{"compound": "dissociation step CNH2(ad) → NH2(ad) + C(ad) on C49-TiSi2(021) with silicon termination (unit cell with a < c < b)", "method": "r2SCAN+rVV10//rev-vdW-DF2", "remark": "not checked against measurements", "reaction energy (each species adsorbed separately) [eV]": -1.73}
{"compound": "SiO2 in the amorphous state", "system": "reaction Si-O + H2S → Si-SH + H-O of one molecule with one Si-O bond, at one 1.63 Å bond picked for a low transition state, with the attacked Si bonded to 4 O, and the leaving O to 2 Si at an angle of 117° to the bond", "method": "PBE0-D3(BJ) on r2SCAN+rVV10 geometries", "remark": "the same calculation in r2SCAN+rVV10 missed its lab check on reaction energies; a learned potential made the glass", "reaction energy (from the free gas and the empty glass, negative if favourable) [eV]": 0.54}
{"compound": "Rh(C2H4)(PF3)2* → Rh(PF3)2* + C2H4* on Rh(111)", "method": "RPBE//rev-vdW-DF2", "remark": "this method puts whole depositions too far uphill", "reaction energy (each species adsorbed separately) [eV]": -0.38}
{"compound": "4H-SiC(0001) with each outermost Si atom capped by a single OH", "system": "reaction O-H* + Hf(NMe2)4 → O-Hf(NMe2)3* + HNMe2 (with further changes of bonds; Hf(NMe2)4 = tetrakis(dimethylamido)hafnium), 0.98 nm² cell", "method": "optB88-vdW//r2SCAN+rVV10", "remark": "not checked against measurements; includes a surface proton's move; on the hexagonally stacked one of this polytype's two terraces; other bonds change too", "reaction energy (from the separated reactants to the adsorbed products) [eV]": -1.54, "reaction energy (from the separated reactants to the separated products) [eV]": -1.32, "desorption energy of the gaseous product [eV]": 0.21}
{"compound": "elementary step Mo(NH)(PF3)* → Mo(NH)* + PF3* on the Mo/N termination of β-Mo2N(001)", "method": "r2SCAN+rVV10//rev-vdW-DF2", "remark": "this method puts whole depositions too far uphill; the program warned about an electronic state", "reaction energy (each species adsorbed separately) [eV]": 0.73}
{"compound": "the reaction H2* + I* → HI* + H* on Si-terminated hexagonal MoSi2(10-11)", "method": "rev-vdW-DF2", "remark": "not checked against measurements; the surface itself rearranges", "reaction energy (each species adsorbed separately) [eV]": 0.86}
{"compound": "IrCl3* + Zn* -> IrCl2* + ZnCl* on Ir (111)", "method": "r2SCAN+rVV10//rev-vdW-DF2", "remark": "this method puts whole depositions too far uphill; a bond is so stretched that an adsorbate may be little more than its pieces", "reaction energy (each species adsorbed separately) [eV]": -0.54}
{"compound": "OBO* → BO* + O* on Mo(110)", "method": "rev-vdW-DF2", "remark": "not checked against measurements", "reaction energy (each species adsorbed separately) [eV]": -0.56}
{"compound": "Zn(C2H5)F* → Zn(C2H5)* + F* on Ru(0001)", "method": "rev-vdW-DF2", "remark": "this method puts whole depositions too far uphill", "reaction energy (each species adsorbed separately) [eV]": -0.06}
{"compound": "clean W(110)", "system": "reaction Si(nPr)(OMe)3 → C6H15O3Si* + H* (by C-H scission; Si(nPr)(OMe)3 = trimethoxy(propyl)silane), 1.13 nm² cell", "method": "RPBE//r2SCAN+rVV10", "remark": "not checked against measurements; other bonds change too", "reaction energy (from the separated reactants to the adsorbed products, with the surface annealed) [eV]": -0.71}
{"compound": "reaction step RhCl(CO)2* + Al(CH3CH(CH2)CH3)2* → Rh(CO)2* + Al(CH3CH(CH2)CH3)2Cl* on RhAl(110) with both Al and Rh in the terminating layer", "method": "r2SCAN+rVV10//rev-vdW-DF2", "remark": "this method puts whole depositions too far uphill; an adsorbate has partly split", "reaction energy (each species adsorbed separately) [eV]": -0.71}
{"compound": "WO2Cl2* + Si* → WO2Cl* + SiCl* on Si-terminated tetragonal WSi2(112)", "method": "optB88-vdW//rev-vdW-DF2", "remark": "this method puts whole depositions too far uphill", "reaction energy (each species adsorbed separately) [eV]": -0.26}
{"compound": "SiBrCH3* → SiCH3* + Br* on the Si-terminated Mo3Si(110) surface", "method": "RPBE//rev-vdW-DF2", "remark": "not checked against measurements", "reaction energy (each species adsorbed separately) [eV]": -0.12}
{"compound": "the reaction CH3N(CH2)CHC(CH2)O* → CH3NCHC(CH2)O* + CH2* on Ni-terminated δ-Ni2Si(100) (axes b < a < c)", "method": "rev-vdW-DF2", "remark": "not checked against measurements", "reaction energy (each species adsorbed separately) [eV]": -0.12}
{"compound": "amorphous Al2O3 with 7.2 OH per 100 Å² of surface", "system": "reaction SiMe3Cl → SiMe3* + Cl* (SiMe3Cl = chlorotrimethylsilane), 1.11 nm² cell", "method": "r2SCAN+rVV10", "remark": "not checked against measurements; one patch of a glass that a learned potential made; the slab has a lower form", "reaction energy (from the separated reactants to the adsorbed products) [eV]": -0.51}
{"compound": "SiClI* → SiI* + Cl* on the Si-terminated CoSi2(111) surface", "method": "RPBE//rev-vdW-DF2", "remark": "not checked against measurements", "reaction energy (each species adsorbed separately) [eV]": -0.11}
{"compound": "a-SiCN:H with 39 at.% H (modeled as Si36N22C28H54)", "system": "reaction Si-C + CH3OH → Si-OCH3 + H-C of one molecule with one Si-C bond, at one 1.87 Å bond picked as typical, with the attacked Si bonded to 1 N and 3 C, and the leaving C to 2 H and 2 Si at angles of 105°, 113° and 117° to the bond", "method": "r2SCAN on r2SCAN+rVV10 geometries", "remark": "the same calculation in r2SCAN+rVV10 missed its lab check on reaction energies; the glass is a bond-switching model", "reaction energy (from the free gas and the empty glass, negative if favourable) [eV]": 0.56}
{"compound": "the reaction CH3CH* → CH2CH* + H* on Al/Ir-terminated IrAl(110)", "method": "RPBE//rev-vdW-DF2", "remark": "not checked against measurements", "reaction energy (each species adsorbed separately) [eV]": -0.34}
{"compound": "reaction H2* → 2 H* on Ru/Si-terminated CsCl-type RuSi(110)", "method": "optB88-vdW//rev-vdW-DF2", "remark": "not checked against measurements", "reaction energy (each species adsorbed separately) [eV]": -0.12}
{"compound": "hydroxylated HfO2 (monoclinic) (001), 7.6 bridging OH/nm^2", "system": "reaction O-H* + O-Hf(NMe2)3* → (O)2Hf(NMe2)2* + HNMe2 (later ligand exchange; following O-H* + Hf(NMe2)4 → O-Hf(NMe2)3* + HNMe2; the grafted Hf is bonded to two O and one OH of the surface), 1.06 nm² cell", "method": "r2SCAN+rVV10", "remark": "not checked against measurements", "reaction energy (to the separated products) [eV]": 0.56, "reaction energy (to the adsorbed products, before desorption) [eV]": -0.70, "desorption energy of the gaseous product [eV]": 1.27}
{"compound": "elementary step CH3C(CH2)NH2* → CH3C(CH2)NH* + H* at the Ni/Si-terminated (111) surface of NiSi", "method": "rev-vdW-DF2", "remark": "not checked against measurements", "reaction energy (each species adsorbed separately) [eV]": -0.34}
{"compound": "amorphous TiO2 with 4.1 OH per 100 Å² of surface", "system": "reaction Mo(CO)6 → Mo(CO)5* + CO, 1.46 nm² cell", "method": "ωB97M-V//r2SCAN+rVV10", "remark": "not checked against measurements; one patch of a glass that a learned potential made", "reaction energy (from the separated reactants to the adsorbed products) [eV]": -0.12, "reaction energy (from the separated reactants to the separated products) [eV]": 0.09, "desorption energy of the gaseous product [eV]": 0.22}
{"compound": "reaction Ti(N(CH3)2)(NH2)(Cp)* → Ti(NH2)(Cp)* + N(CH3)2* on N/Ti-terminated TiN(100)", "method": "RPBE//rev-vdW-DF2", "remark": "this method puts whole depositions too far uphill", "reaction energy (each species adsorbed separately) [eV]": 0.60}
{"compound": "NH2/NH3-terminated AlN(0001), with NH2 on 3/4 and NH3 on 1/4 of the topmost Al atoms", "system": "reaction N-H* + MoO2Cl2 → N-MoO2Cl* + HCl, 1.00 nm² cell", "method": "r2SCAN+rVV10", "remark": "not checked against measurements; other bonds change too; the adsorbed by-product has given its proton to another atom; the polar slab has an unscreened field", "reaction energy (from the separated reactants to the adsorbed products) [eV]": -1.18, "desorption energy of the gaseous product [eV]": 0.94}